- CaLaAuGa [F-43m]: r2SCAN real permittivity ε′ at 633 nm -5.9, imaginary part of the relative permittivity at 633 nm 22
- Ga2MgSrSi [Imm2, orthorhombic]: r2SCAN single-crystal elastic constant C44 24.1 GPa, single-crystal elastic constant C55 44.3 GPa, single-crystal elastic constant C66 35.1 GPa